Simulation summary

2H-AlN, Si_Al-C_N, charge +1, spin 1/2, about Cs symmetry, nucleus: N with 4 Al at 1.87 to 1.93 Å, 3.07 Å from the atom with the most spin / PBEsol on HSE06 geometries / isotropic ¹⁴N hyperfine coupling a 4.71 MHz / axial ¹⁴N hyperfine coupling b (A∥ = a + 2b) 3.92 MHz / quadrupole coupling eQVzz/h of ¹⁴N 0.57 MHz / net spin on the atom (in its Voronoi cell) 0.075 electrons